First-principles data

S (P3221) was studied in r2SCAN+D3(BJ), where its CBM effective mass equals 0.64 m_e.
Within HSE06+D3, C20H20S2 (#2) (at 0.5 GPa) is found to have a CBM effective mass of 2.71 m_e.
Within GGA-PBEsol, SrPdO3 (P63/mmc) (on the lattice of BaPdO3) is found to have a CBM effective mass of 1.05 m_e.
Within HSE, ZnTe (#181) (-3.6% biaxial strain in the (11-20) plane, other dimensions held) (remark: doubtful) is found to have a CBM effective mass of 0.10 m_e. Measurements on unstrained ZnTe (F-43m) find an electron mass of 0.12 m_e (average weighted mass).
Within r²SCAN, SrCaSi4O10 (#1) is found to have a CBM effective mass of 0.44 m_e.
Sc3GaAl2N6 (Cm) (+1.6% uniaxial strain along [001]) was studied in r²SCAN, where its CBM effective mass equals 0.81 m_e.
Within LDA (VWN), SbGaO3 (#221) is found to have a CBM effective mass of 0.16 m_e.
Within OFR2, Mg2SnGe2O8 (#12) is found to have a CBM effective mass of 0.31 m_e.